HfMoO5 (No. 6); PBEsol; mh* (harmonic average over directions): 2.012 mₑ
MgGeSi2O6 (No. 146); LDA+U; mh* (harmonic average over directions): 1.237 mₑ